First-principles data

Q: What does r²SCAN+U give for LiGe2MoO6 [C2/c, #15]?
A: The conduction-band density-of-states effective mass is 0.47 m0, the Nc at 300 K is 8.1e+18 cm^-3, the CB1–CB2 separation within the CBM spin channel is 1.32 eV, the hole effective mass is 48 m0, the mh* (DOS) is 28 m0 and the valence band effective density of states Nv at 300 K is 3.7e+21 cm^-3.

Q: What does r²SCAN+rVV10 give for C13H11N3O2S [P-1]?
A: The conduction-band density-of-states effective mass is 6.4 m0, the Nc at 300 K is 4.1e+20 cm^-3, the energy separation between the two lowest conduction bands is 0.13 eV, the hole effective mass is 7.3 m0, the mh* (DOS) is 7.8 m0 and the valence band effective density of states Nv at 300 K is 5.4e+20 cm^-3.

Q: What does r²SCAN+rVV10 give for Li3LaTe3 [R-3, #148]?
A: The conduction-band density-of-states effective mass is 3.1 m0, the Nc at 300 K is 1.4e+20 cm^-3, the energy separation between the two lowest conduction bands is 0.09 eV, the hole effective mass is 0.89 m0, the mh* (DOS) is 1.2 m0 and the valence band effective density of states Nv at 300 K is 3.5e+19 cm^-3.

Q: What does r2SCAN give for Na2CuBe2O4 [C2/m, #12]?
A: The conduction-band density-of-states effective mass is 18 m0, the Nc at 300 K is 2e+21 cm^-3, the CB1–CB2 separation within the CBM spin channel is 0.01 eV, the hole effective mass is 15 m0, the mh* (DOS) is 15 m0 and the valence band effective density of states Nv at 300 K is 1.4e+21 cm^-3.

Task: estimate the r2SCAN result for NaDyS2 [R-3m, #166].
Answer: conduction-band density-of-states effective mass 1.4 m0, Nc at 300 K 4.1e+19 cm^-3, energy separation between the two lowest conduction bands 2.78 eV, hole effective mass 1.0 m0, mh* (DOS) 2.0 m0 and valence band effective density of states Nv at 300 K 7.3e+19 cm^-3

Q: What does r2SCAN give for AgCuP2S6 [C2/c, #15]?
A: The conduction-band density-of-states effective mass is 3.5 m0, the Nc at 300 K is 1.6e+20 cm^-3, the energy separation between the two lowest conduction bands is 0.00 eV, the hole effective mass is 2.2 m0, the mh* (DOS) is 4.6 m0 and the valence band effective density of states Nv at 300 K is 2.5e+20 cm^-3.

Task: estimate the r2SCAN result for CoSbS (cobalt antimony sulfide) [P213, #198].
Answer: conduction-band density-of-states effective mass 5.6 m0, Nc at 300 K 3.3e+20 cm^-3, energy separation between the two lowest conduction bands 0.00 eV, hole effective mass 0.63 m0, mh* (DOS) 3.1 m0 and valence band effective density of states Nv at 300 K 1.4e+20 cm^-3

Task: estimate the r²SCAN+U result for Li3Co3CrO8 [C2/m, #12].
Answer: conduction-band density-of-states effective mass 9.4 m0, Nc at 300 K 7.3e+20 cm^-3, CB1–CB2 separation within the CBM spin channel 1.78 eV, hole effective mass 4.8 m0, mh* (DOS) 9.7 m0 and valence band effective density of states Nv at 300 K 7.6e+20 cm^-3

Task: estimate the r2SCAN result for TiSi2O6 [Pbca, #61].
Answer: conduction-band density-of-states effective mass 10 m0, Nc at 300 K 8e+20 cm^-3, energy separation between the two lowest conduction bands 0.00 eV, hole effective mass 4.9 m0, mh* (DOS) 4.2 m0 and valence band effective density of states Nv at 300 K 2.2e+20 cm^-3

Task: estimate the r2SCAN result for ZnAl4As4Se [R3m, #160].
Answer: conduction-band density-of-states effective mass 0.86 m0, Nc at 300 K 2e+19 cm^-3, energy separation between the two lowest conduction bands 0.49 eV, hole effective mass 0.87 m0, mh* (DOS) 1.8 m0 and valence band effective density of states Nv at 300 K 6.1e+19 cm^-3

Task: estimate the r²SCAN+rVV10 result for tetragonal TlInTe2 [I4/mcm].
Answer: conduction-band density-of-states effective mass 0.50 m0, Nc at 300 K 8.8e+18 cm^-3, energy separation between the two lowest conduction bands 1.33 eV, hole effective mass 0.41 m0, mh* (DOS) 0.49 m0 and valence band effective density of states Nv at 300 K 8.6e+18 cm^-3

Q: What does r²SCAN+rVV10 give for LiUCl6 [C2, #5]?
A: The conduction-band density-of-states effective mass is 6.0 m0, the Nc at 300 K is 3.6e+20 cm^-3, the CB1–CB2 separation within the CBM spin channel is 0.03 eV, the exchange splitting between the conduction band minima of the two spin channels is 0.29 eV, the mh* (DOS) is 28 m0 and the valence band effective density of states Nv at 300 K is 3.6e+21 cm^-3.

Task: estimate the r2SCAN result for Li2S [Pnma].
Answer: conduction-band density-of-states effective mass 1.8 m0, Nc at 300 K 5.9e+19 cm^-3, energy separation between the two lowest conduction bands 0.70 eV, hole effective mass 0.98 m0, mh* (DOS) 1.8 m0 and valence band effective density of states Nv at 300 K 5.9e+19 cm^-3

Q: What does r2SCAN give for Ca3Co(CN)3 [P63/m]?
A: The conduction-band density-of-states effective mass is 0.93 m0, the Nc at 300 K is 2.2e+19 cm^-3, the energy separation between the two lowest conduction bands is 0.66 eV, the hole effective mass is 4.0 m0, the mh* (DOS) is 13 m0 and the valence band effective density of states Nv at 300 K is 1.1e+21 cm^-3.

Task: estimate the r2SCAN result for Ca3La3(BO3)5 [P63mc, #186].
Answer: conduction-band density-of-states effective mass 37 m0, Nc at 300 K 5.5e+21 cm^-3, energy separation between the two lowest conduction bands 0.00 eV, hole effective mass 1.9 m0, mh* (DOS) 1.7 m0 and valence band effective density of states Nv at 300 K 5.6e+19 cm^-3

Q: What does r²SCAN+rVV10 give for C18H18N2O [P-1]?
A: The conduction-band density-of-states effective mass is 4.7 m0, the Nc at 300 K is 2.6e+20 cm^-3, the energy separation between the two lowest conduction bands is 0.15 eV, the hole effective mass is 8.6 m0, the mh* (DOS) is 9.3 m0 and the valence band effective density of states Nv at 300 K is 7.1e+20 cm^-3.

Q: What does r2SCAN give for SrGa2P2 [P63/mmc, #194]?
A: The conduction-band density-of-states effective mass is 1.2 m0, the Nc at 300 K is 3.5e+19 cm^-3, the energy separation between the two lowest conduction bands is 0.00 eV, the hole effective mass is 0.18 m0, the mh* (DOS) is 0.22 m0 and the valence band effective density of states Nv at 300 K is 2.6e+18 cm^-3.

Q: What does r²SCAN+U give for Cs7Co4F15 [P21/c]?
A: The conduction-band density-of-states effective mass is 26 m0, the Nc at 300 K is 3.2e+21 cm^-3, the CB1–CB2 separation within the CBM spin channel is 0.00 eV, the mh* (DOS) is 26 m0, the valence band effective density of states Nv at 300 K is 3.4e+21 cm^-3 and the spacing between the uppermost valence band and the next one of like spin is 0.00 eV.

Q: What does r²SCAN+rVV10 give for SrAgSbTe3 [P21/m, #11]?
A: The conduction-band density-of-states effective mass is 0.58 m0, the Nc at 300 K is 1.1e+19 cm^-3, the energy separation between the two lowest conduction bands is 0.27 eV, the hole effective mass is 0.84 m0, the mh* (DOS) is 2.3 m0 and the valence band effective density of states Nv at 300 K is 8.6e+19 cm^-3.

Task: estimate the r²SCAN+U result for KNiCl3 [P63cm].
Answer: conduction-band density-of-states effective mass 24 m0, Nc at 300 K 3e+21 cm^-3, CB1–CB2 separation within the CBM spin channel 0.00 eV, hole effective mass 8.7 m0, mh* (DOS) 10 m0 and valence band effective density of states Nv at 300 K 8.4e+20 cm^-3

Task: estimate the r2SCAN result for NaLuSiO4 [Pnma].
Answer: conduction-band density-of-states effective mass 0.49 m0, Nc at 300 K 8.6e+18 cm^-3, energy separation between the two lowest conduction bands 1.02 eV, hole effective mass 4.5 m0, mh* (DOS) 5.6 m0 and valence band effective density of states Nv at 300 K 3.4e+20 cm^-3

Task: estimate the r²SCAN+rVV10 result for K4Ge(P2S6)2 [C2/c, #15].
Answer: conduction-band density-of-states effective mass 3.4 m0, Nc at 300 K 1.6e+20 cm^-3, energy separation between the two lowest conduction bands 0.00 eV, hole effective mass 3.3 m0, mh* (DOS) 4.6 m0 and valence band effective density of states Nv at 300 K 2.5e+20 cm^-3

Q: What does r2SCAN give for K3TlLa2O6 [C2/m, #12]?
A: The conduction-band density-of-states effective mass is 0.69 m0, the Nc at 300 K is 1.4e+19 cm^-3, the energy separation between the two lowest conduction bands is 2.86 eV, the hole effective mass is 6.1 m0, the mh* (DOS) is 11 m0 and the valence band effective density of states Nv at 300 K is 9.7e+20 cm^-3.

Q: What does r²SCAN+rVV10 give for NaSrP [P-62m, #189]?
A: The conduction-band density-of-states effective mass is 0.45 m0, the Nc at 300 K is 7.5e+18 cm^-3, the energy separation between the two lowest conduction bands is 0.16 eV, the hole effective mass is 0.52 m0, the mh* (DOS) is 0.75 m0 and the valence band effective density of states Nv at 300 K is 1.6e+19 cm^-3.